Simulation summary

Task: estimate the DSH result for Sr2Ga2Si2PN5 (No. 1) (in the Sr2Al2Si2PN5 lattice).
Answer: theoretical minimum direct energy gap 4.098 eV

Q: What does r2SCAN give for MnMgC2O6 (R-3)?
A: The formation energy per atom is -2.0 eV atom⁻¹.